Simulation summary

BiCa2Sb (R3m, rhombohedral)
functional: r²SCAN+rVV10
sunlight absorbed by an opaque piece: 64 %
daylight through a 10 nm film: 31 %
width of hyperbolic range: 0.00 eV
mean interband ε2 from 800 to 2500 nm: 3.2

OsZrSi (Pnma, orthorhombic)
functional: r2SCAN
sunlight absorbed by an opaque piece: 50 %
daylight through a 10 nm film: 22 %
width of hyperbolic range: 0.00 eV
mean interband ε2 from 800 to 2500 nm: 28

dibarium silicide (Ba2Si) (P-62m, hexagonal)
functional: r2SCAN
sunlight absorbed by an opaque piece: 54 %
daylight through a 10 nm film: 30 %
width of hyperbolic range: 0.00 eV
mean interband ε2 from 800 to 2500 nm: 12

BiAu2Ba2As (P-6m2, hexagonal)
functional: r²SCAN+rVV10
sunlight absorbed by an opaque piece: 57 %
daylight through a 10 nm film: 27 %
width of hyperbolic range: 0.08 eV
mean interband ε2 from 800 to 2500 nm: 8.6